Simulation summary

Compound & Space group & System & Method & Remark & Result \\
\hline
EuRu4P12 & Im-3 & Rh substituting for Ru, 1 in 8 & LDA & doubtful & average DOS within approximately ±0.4 eV of the Fermi level 0.310 states/eV per atom; spin polarization P close to the Fermi level 58.20 % \\
Fe$_3$Sn & P6$_3$/mmc & germanium atom occupying a tin lattice site, sublattice concentration 1/6 & PBEsol & - & average DOS within approximately ±0.4 eV of the Fermi level 0.771 states/eV per atom; spin polarization P close to the Fermi level -24.48 %; net magnetic moment of the simulation cell (spin only) 38.85 μ_B; maximum site-projected spin moment 2.188 μ_B \\
Zr$_3$C$_2$ & R$\bar{3}$c & - & PBEsol & - & average DOS within approximately ±0.4 eV of the Fermi level 0.608 states/eV per atom \\
VTiCN & R3m & tin atom occupying a titanium lattice site, x_Sn = 14.3% & PBE & - & average DOS within approximately ±0.4 eV of the Fermi level 0.451 states/eV per atom \\
ordered Zr$_{0.5}$Ti$_{0.5}$C & R$\bar{3}$m & - & revPBE & - & average DOS within approximately ±0.4 eV of the Fermi level 0.162 states/eV per atom \\
R8 Ge & - & at a (0001) biaxial strain of +2.4% & PBE & - & average DOS within approximately ±0.4 eV of the Fermi level 0.201 states/eV per atom \\
SnGe$_{10}$Si & Pm & neutral germanium vacancy defect (site 10 of 10), periodic cell with 24 atoms & LDA & - & average DOS within approximately ±0.4 eV of the Fermi level 0.225 states/eV per atom \\
TiV$_3$O$_8$ & P2/m & - & r2SCAN & - & average DOS within approximately ±0.4 eV of the Fermi level 0.392 states/eV per atom; spin polarization P close to the Fermi level 99.52 %; maximum site-projected spin moment 1.253 μ_B \\
Zr$_2$CN & Pm & - & r2SCAN & - & average DOS within approximately ±0.4 eV of the Fermi level 0.331 states/eV per atom \\
Hf$_5$NbC$_6$ & P$\bar{3}$m1 & tin atom occupying a niobium lattice site, sublattice concentration 1/4 & r2SCAN & - & average DOS within approximately ±0.4 eV of the Fermi level 0.165 states/eV per atom \\
LiB4Ge & Pmmm & neutral B vacancy (site 1 of 2), 24-atom cell & LDA & - & average DOS within approximately ±0.4 eV of the Fermi level 0.204 states/eV per atom \\
YGa$_2$ & P6/mmm & tin atom occupying a gallium lattice site, x_Sn = 25% & MS2 & - & average DOS within approximately ±0.4 eV of the Fermi level 0.344 states/eV per atom \\